Compound; Symmetry; Case; Functional; Remark; Result; experimental value
Mg4La4N4SO3; Cm; -; r2SCAN meta-GGA; -; average volume per atom 17 A^3/atom; -
cesium bismuth sulfide CsBiS2; R3m; lattice fixed to that of CsBiSe2; GW (G0W0 from r²SCAN); -; calculated energy band gap 1.9 eV; unstrained CsBiS2 (γ): band gap 1.1 eV
zirconium nickel antimonide ZrNiSb; Cmcm; -; r²SCAN+D3(BJ); -; ΔEf -0.5 eV per atom; -
scandium indium aluminum nitride Sc2In3AlN6; P3m1; -; N12; -; average volume per atom 11 A^3/atom; -
iron oxide Fe9O10; P-1; -; DFT (PBEsol); not the ground state; magnetization M 2.0 Bohr magnetons per atom; -
Cd5MgS3Se3; P3m1; -; r2SCAN meta-GGA; -; ΔEf -0.9 eV per atom; -
Sr2AuBiO6; C2/m; -; HSE06 hybrid DFT; -; average volume per atom 15 A^3/atom; -
C6H9FO4; P2_12_12_1; at 4 GPa; HSE06+D3(BJ); doubtful: the cell isn't fully relaxed; calculated energy band gap 5.9 eV; -
Nb-W-Mo compound NbW4Mo2; Cm; (001) in-plane biaxial strain of +1.5%; r2SCAN meta-GGA; -; "near-Fermi-level density of states (DOS, window half-width ≈ 0.2 eV) 0.380 states/eV per atom; strain energy Es 10.10 meV/atom; mean in-plane normal stress in the tension-positive convention 6.799 GPa"; -
Cd3SSe2; P3m1; -; HSE06 hybrid DFT; -; effective mass of electrons 0.13 m₀; -
manganese telluride MnTe2; Cmce; +1.6% (001) biaxial strain, out-of-plane dimension fixed; HSE06 hybrid DFT; -; calculated energy band gap 0.0 eV; -
Pd-Zn compound Pd5Zn3; Cmmm; (010) in-plane biaxial strain of +3%; PET-MAD-S 1.6 (machine-learned potential); -; average volume per atom 15 A^3/atom; -